According to r²SCAN, neutral interstitial N (N_{i}) in Co3Cu2 (space group Cm) (30-atom cell, Cu-rich) has a formation enthalpy of 0.7 eV.